[PBEsol] Al-alloyed Cu(111), with a top-layer Al fraction of 0.25 (remark: the added element's arrangement is assumed): work function = 4.82 eV